rhombohedral InBP2 (11-20) in R3m, #160, 9.1 Å slab by revPBE -> EA 4.34 eV